At the DFT-PBEsol level, monoclinic Li2SnPbSe3 (Cm, monoclinic) shows a polycrystalline transverse sound velocity of 1.682 km s⁻¹ and an elastic-constant Debye temperature TD of 192.6 K.
According to PET-OMat-S (machine-learned potential), trigonal Ag2LiRhH6 (P-3m1, trigonal) has an atomic volume of 12.2 Å3/atom.
At the LAK level, Na2Mg2Si2O7 (P-31m) shows a conduction-band effective mass of 0.44 m₀.
At the DFT-PBEsol level, monoclinic CsKBe2Br6 (Cm, monoclinic) (biaxial ε∥ = -0.75%, (100) plane) shows an energy difference ΔE with respect to the unstrained lattice of 0.411 meV/atom and a mean in-plane stress σ∥ (positive = tensile) of -0.286 GPa.
According to HSE12s, tetragonal TaNi2Si2 (I4/mmm, tetragonal) (remark: without LO-TO splitting) has a maximum zone-center phonon frequency (no LO-TO splitting) of 566 cm-1.
At the hybrid DFT (HSE06) level, tetragonal ordered BeS0.5Se0.5 (I-42d, tetragonal) (at p = 10 GPa) shows a calculated lowest direct bandgap of 3.494 eV.
According to hybrid DFT (HSE06), tetragonal Sc4Zr2Al2ON (I4/mmm, tetragonal) has an atomic volume of 16.9 Å3/atom.
At the DFT-PBEsol level, orthorhombic Ga5NAs4 (Imm2, orthorhombic) shows an atomic volume of 19.9 Å3/atom.
At the DFT-PBEsol level, orthorhombic Sr2AuZn (Amm2, orthorhombic) shows a B0 of 34 GPa.
At the hybrid DFT (HSE06) level, orthorhombic iron distannide (Fmmm, orthorhombic) shows an electronic density of states near the Fermi level (within about 0.4 eV) of 0.321 states/eV per atom and a max. atomic spin moment ms of 2.928 Bohr magnetons. When FeSn2 (C16 (CuAl2 type), I4/mcm) is measured, the ordered moment is 1.64 μB (for Fe, 5 K).
At the DFT (r2SCAN) level, cubic HfFeIrAl (F-43m, cubic) (using the HfFeIrIn cell parameters) shows a mean nearest-neighbour distance of 2.747 Å and an average distance from the Al site to its 8 nearest neighbors of 2.747 Å.
According to hybrid DFT (HSE06), hexagonal Mo2CSi (P63/mmc, hexagonal) (using the Ti2CSi cell parameters) (remark: without LO-TO splitting) has a maximum zone-center phonon frequency (no LO-TO splitting) of 610 cm-1.